Calculated properties

The (11-20) surface of BeGeAs2 in P3m1 (7.6 Å film) was studied in PET-MAD-S 1.6 (machine-learned potential), where its γ_surf equals 0.7 J m-2.

The (110) surface of HfTaB2 in P4/mmm (9.3 Å film) was studied in r2SCAN, where its E_vac − E_F equals 5.0 eV.

A Ga_Ge center in rhombohedral GeSb2Te4 (GST-124) in R-3m, no. 166 (1 in 4) was studied in LDA, where its substitution energy E_sub equals -0.3 eV.

Within PET-OMat-S (machine-learned potential), Sc6InGaN8 in Immm is found to have an arithmetic mean of the Voigt and Reuss shear moduli of 121.9 GPa, an isotropic Young's modulus in the Voigt–Reuss–Hill (VRH) scheme of 301.4 GPa, a highest phonon frequency at q = 0 for the cell used in the calculation of 632.9 cm^-1 and a ΔE_mix vs. Cmmm Sc3InN4 and Cmmm Sc3GaN4 of 6.474 meV/atom.